Calculated properties

LDA run on Ga₆InAlAs₈ (I4̄2m), [100] axis strained uniaxially by +0.5% finished: cell parameter along the c axis = 22.65 angstrom, volumetric mass density = 5.279 g cm⁻³, ⟨dNN⟩ = 2.446 angstrom, d_min(Al–first shell) = 2.436 angstrom, longest Al bond length in the first coordination shell = 2.436 angstrom, mean transverse normal strain = -0.158 %
GGA-PBEsol run on Ru₃Sr₂BaO₉ (P4/mmm), (100) plane strained biaxially by -0.8% finished: cell parameter along the c axis = 11.69 angstrom, volumetric mass density = 6.904 g cm⁻³, ⟨dNN⟩ = 2.112 angstrom, d_min(Ru–first shell) = 1.930 angstrom, longest Ru bond length in the first coordination shell = 2.002 angstrom, out-of-plane strain normal to (100) = 1.434 %
GGA-PBEsol run on AlCuNi (I4mm), (100) plane strained biaxially by -1% finished: cell parameter along the c axis = 8.192 angstrom, volumetric mass density = 7.066 g cm⁻³, ⟨dNN⟩ = 2.456 angstrom, d_min(Cu–first shell) = 2.495 angstrom, longest Cu bond length in the first coordination shell = 2.973 angstrom
GGA-PBE run on AuCdSn2 (P-6m2), -2.4% uniaxial strain along [11-20] finished: cell parameter along the c axis = 11.57 angstrom, volumetric mass density = 8.813 g cm⁻³, ⟨dNN⟩ = 2.894 angstrom, d_min(Sn–first shell) = 2.869 angstrom, longest Sn bond length in the first coordination shell = 3.124 angstrom, mean transverse normal strain = 1.052 %
GGA-PBEsol run on SiO2 (P6222), -3% biaxial strain in the (10-10) plane finished: cell parameter along the c axis = 5.399 angstrom, volumetric mass density = 2.474 g cm⁻³, ⟨dNN⟩ = 1.606 angstrom, d_min(O–first shell) = 1.601 angstrom, longest O bond length in the first coordination shell = 1.611 angstrom, out-of-plane strain normal to (101̄0) = 3.091 %; vs observed: unstrained SiO2 (β-quartz, P6222): a = 4.999, c = 5.459 Å, density 2533 kg/m³, or 2.533 g/cm³ (high-temperature phase)
GGA-PBE run on Hf₂InSc₂N₅ (R3̄m), [112̄0] axis strained uniaxially by -2% finished: cell parameter along the c axis = 43.54 angstrom, volumetric mass density = 8.088 g cm⁻³, ⟨dNN⟩ = 2.255 angstrom, d_min(Sc–first shell) = 2.251 angstrom, longest Sc bond length in the first coordination shell = 2.293 angstrom, mean transverse normal strain = 0.417 %
GGA-PBEsol run on BiAgCs₂Br₆ (P4/mmm), [100] axis strained uniaxially by +4.5% finished: cell parameter along the c axis = 11.28 angstrom, volumetric mass density = 4.776 g cm⁻³, ⟨dNN⟩ = 2.985 angstrom, d_min(Ag–first shell) = 2.786 angstrom, longest Ag bond length in the first coordination shell = 2.937 angstrom, mean transverse normal strain = -0.957 %
GGA-PBE run on Zn₅S₂Se₃ (I4̄m2), (100) plane strained biaxially by +1.5% finished: cell parameter along the c axis = 28.50 angstrom, volumetric mass density = 4.607 g cm⁻³, ⟨dNN⟩ = 2.429 angstrom, d_min(S–first shell) = 2.391 angstrom, longest S bond length in the first coordination shell = 2.410 angstrom, out-of-plane strain normal to (100) = -0.993 %